{"compound": "Fe₁₃Co₂", "space_group": "C2/m", "method": "r2SCAN", "formation energy [eV per atom]": -0.07}
{"compound": "Cu₂HgGeSe₂S₂", "space_group": "Fmm2", "method": "r2SCAN", "elastic constant (C11) [GPa]": 107, "elastic constant (C12) [GPa]": 35.3, "elastic constant (C13) [GPa]": 58.7, "elastic constant (C22) [GPa]": 124, "elastic constant (C23) [GPa]": 56.6, "elastic constant (C33) [GPa]": 87.1}
{"compound": "Co2Te3Se", "space_group": "C2/m", "method": "r²SCAN+rVV10", "mean Bader charge (Co) [e]": 0.20, "mean Bader charge (Te) [e]": 0.00, "mean Bader charge (Se) [e]": -0.41}
{"compound": "Mg₃Zn₂Ga", "space_group": "Cmmm", "method": "r2SCAN", "absorption of a small sphere in water (400 to 700 nm) [μm²/μm³]": 9.5, "absorption of a small sphere in water (700 to 1350 nm) [μm²/μm³]": 0.90}
{"compound": "Sc2BiAs", "space_group": "P63/mmc", "method": "r2SCAN", "interband ε2 (0.5 eV)": 11, "interband ε2 (0.75 eV)": 16, "interband ε2 (1 eV)": 15, "interband ε2 (1.25 eV)": 11, "interband ε2 (1.5 eV)": 11, "interband ε2 (2 eV)": 14}
{"compound": "Ba3WO5Cl2", "space_group": "Cmcm", "method": "r2SCAN", "bulk over shear modulus": 2.82, "longitudinal sound speed [km/s]": 3.60, "transverse sound speed [km/s]": 1.77, "mean sound speed [km/s]": 1.98, "Debye temperature [K]": 214, "minimum lattice thermal conductivity [W/(m K)]": 0.52}
{"compound": "KBe2H5", "space_group": "C2", "method": "r2SCAN", "volume [Å³ per atom]": 11.0}
{"compound": "HfZrBi", "space_group": "P4/nmm", "method": "r2SCAN", "mean Bader basin volume (Hf) [Å³]": 19.2, "mean Bader basin volume (Zr) [Å³]": 18.9, "mean Bader basin volume (Bi) [Å³]": 32.3}
{"compound": "Sr2Pd6Ge", "space_group": "Fm-3m", "method": "r2SCAN", "plasma frequency [eV]": 2.11, "rms Fermi velocity [×10⁵ m/s]": 2.94, "resistivity times mean free path [×10⁻¹⁶ Ω m²]": 42.8}
{"compound": "LaPtGa", "space_group": "P-6m2", "method": "r2SCAN", "electrons per atom (filled shells, Ga 4s)": 1.2, "band centre from the Fermi level (filled shells, Ga 4s) [eV]": -6.49, "electrons per atom (filled shells, Ga 4p)": 2.1, "band centre from the Fermi level (filled shells, Ga 4p) [eV]": -2.42}
{"compound": "Ti4CSb2P", "space_group": "P-3m1", "method": "r2SCAN", "volume [Å³ per atom]": 16.4}
{"compound": "Mo₅GeB₂", "space_group": "I4/mcm", "method": "r2SCAN", "formation energy [eV per atom]": -0.31}
{"compound": "Ni₄GaAl", "space_group": "C2/m", "method": "r2SCAN", "states at the Fermi level [per eV per atom]": 0.55}
{"compound": "CdSbCl", "space_group": "Ima2", "method": "r²SCAN+rVV10", "volume [Å³ per atom]": 28.5}
{"compound": "Cu₂GaAlTe₄", "space_group": "I-4", "method": "r²SCAN+rVV10", "elastic constant (C16) [GPa]": -0.1}
{"compound": "Rb₃K₄AgCl₈", "space_group": "C2/m", "method": "r²SCAN+rVV10", "energy above hull [meV/atom]": 43, "cohesive energy [eV/atom]": 3.28, "density [g/cm³]": 2.72}
{"compound": "Pr₂SnS₅", "space_group": "Pbam", "method": "r2SCAN", "shear modulus [GPa]": 34.4, "Young's modulus [GPa]": 89.3, "Poisson ratio": 0.30, "density [g/cm³]": 5.19, "hydrostatic bulk modulus [GPa]": 70.2, "universal anisotropy index": 1.2, "experiment": "density 5.382 g/cm³ (orthorhombic, from X-ray cell)"}
{"compound": "Mg3Pt2Zn2", "space_group": "C2/m", "method": "r2SCAN", "reflectance (450 nm) [%]": 23, "reflectance (550 nm) [%]": 74, "reflectance (633 nm) [%]": 82, "reflectance (650 nm) [%]": 82}
{"compound": "SrZrO₃", "space_group": "P4/mbm", "method": "r²SCAN shifted to the HSE06 gap", "onset of direct absorption at 1 per μm [eV]": 5.25, "theoretical onset above band gap [eV]": 0.43, "onset of direct absorption at 10 per μm [eV]": 5.71, "direct absorption at 589 nm [per μm]": 0.00, "efficiency of an ideal solar cell 0.5 μm thick by direct absorption [%]": 0.0}
{"compound": "TaNb2W3", "space_group": "P4/mmm", "method": "r2SCAN", "width of hyperbolic range [eV]": 0.00, "mean interband ε2 from 800 to 2500 nm": 24}
{"compound": "AcMgHgH", "space_group": "P4/nmm", "method": "r2SCAN", "interband ε2 (3 eV)": 10, "interband ε2 (5 eV)": 3.1}
{"compound": "LaCu₂Sn₂", "space_group": "C2/m", "method": "r2SCAN", "absorption of a small sphere in water (400 to 700 nm) [μm²/μm³]": 15, "absorption of a small sphere in water (700 to 1350 nm) [μm²/μm³]": 5.8}
{"compound": "Sr₃Cu₃Si", "space_group": "C2/m", "method": "r2SCAN", "field gradient Vzz (Si) [×10²¹ V/m²]": -0.90, "field gradient's asymmetry (Si)": 0.90}
{"compound": "Cs₂La₂ZrSe₆", "space_group": "C2/m", "method": "r²SCAN+rVV10", "quadrupole coupling size (La) [MHz]": 24.4, "highest NQR line (La) [MHz]": 5.23, "field gradient Vzz (Zr) [×10²¹ V/m²]": 0.64, "field gradient's asymmetry (Zr)": 0.83, "quadrupole coupling size (Zr) [MHz]": 2.73, "highest NQR line (Zr) [MHz]": 0.742}
{"compound": "MgMnV4O12", "space_group": "C2", "method": "r²SCAN+U", "elastic constant (C44) [GPa]": 25.4, "elastic constant (C55) [GPa]": 31.2, "elastic constant (C66) [GPa]": 42.9, "elastic constant (C15) [GPa]": -1.3, "elastic constant (C25) [GPa]": -5.9, "elastic constant (C35) [GPa]": -1.1}
{"compound": "Sc₃SeS₂", "space_group": "Immm", "method": "r2SCAN", "shear modulus [GPa]": 54.2, "Young's modulus [GPa]": 138, "Poisson ratio": 0.27, "density [g/cm³]": 4.14, "hydrostatic bulk modulus [GPa]": 99.1, "universal anisotropy index": 1.5}
{"compound": "Ca₃Pd₄As₄", "space_group": "Pmmm", "method": "r2SCAN", "interband ε2 (3 eV)": 8.7, "interband ε2 (5 eV)": 6.0}
{"compound": "GdYb₂VO₆", "space_group": "C2/m", "method": "r²SCAN+U", "net magnetic moment [μB per atom]": 0.70}
{"compound": "Cu3O2(AsO4)", "space_group": "Cmc21", "method": "r2SCAN", "electron density of states mass [m_e]": 10, "effective density of conduction states at 300 K [per cm³]": 8.2e+20, "distance to the next conduction band of its spin [eV]": 0.00, "hole mass [m_e]": 6.9, "hole density of states mass [m_e]": 7.6, "effective density of valence states at 300 K [per cm³]": 5.3e+20}
{"compound": "LiZnPS₄", "space_group": "I-4", "method": "r2SCAN", "elastic constant (C16) [GPa]": -3.6}
{"compound": "Li6Y(BO3)3", "space_group": "P21/c", "method": "r2SCAN", "electron density of states mass [m_e]": 0.72, "effective density of conduction states at 300 K [per cm³]": 1.5e+19, "distance to the next conduction band [eV]": 0.11, "hole mass [m_e]": 2.3, "hole density of states mass [m_e]": 2.5, "effective density of valence states at 300 K [per cm³]": 1e+20}
{"compound": "Ba₂Pd₄AuBi₃", "space_group": "P-4m2", "method": "r²SCAN+rVV10", "interband ε2 (3 eV)": 8.0, "interband ε2 (5 eV)": 6.5}